DFT results

Si5C3 [No. 121] by DFT-PBEsol => theoretical gap between filled and empty levels 0.046 eV
Hf2MoPt [No. 225], Zr substituting for Hf, 25% Zr by PBEsol+DMFT => largest lasting moment of a d shell in the paramagnet 0.058 μB, largest instantaneous moment of a d shell 1.649 μB
cubic Laves phase NbCr2, Ga substituting for Cr, 1 in 16 by BLYP => density of states within about 0.4 eV of the Fermi level 1.043 states/eV per atom
LaNi2Al5 [Immm], (010) surface, 17.5 Å film by DFT (r2SCAN) => density of states within about 0.2 eV of the Fermi level 0.381 states/eV per atom
La3CoAl3Sn2 [No. 189] by DFT-PBEsol (remark: without LO-TO splitting) => top optical phonon 302 cm-1
AlB2-type manganese diboride, Be substituting for Mn, 1 in 8 by DFT (r2SCAN) => density of states within about 0.4 eV of the Fermi level 0.152 states/eV per atom, spin polarisation near the Fermi level -9.00 %, net spin moment of the cell 4.505 μB, largest spin moment on one atom 3.212 μB
In3Ga2Al3As8 [No. 8], neutral In-site vacancy (site 2 of 3), 48-atom cell, from the pure elements by DFT (LDA) (remark: doubtful: it includes the strain energy of another functional's geometry) => defect formation energy 3.28 eV
Sc4Ir2Pt [R-3m], neutral Sc vacancy (13-fold site), 28-atom cell, from the pure elements by DFT (r2SCAN) => defect formation energy 3.66 eV